Simulation summary

formula & symmetry & case & theory & remark & result \\
\hline
monoclinic KNa$_{3}$Cu$_{4}$S$_{4}$ & C2/m, monoclinic & - & DFT-HSE06 & - & enthalpy of formation -0.79 eV per atom \\
KMgAuSe2 & P2/c & neutral Mg interstitial, 30-atom cell, from the pure elements & optPBE-vdW & doubtful: it includes the strain energy of another functional's geometry & E$_{form}$ 0.23 eV \\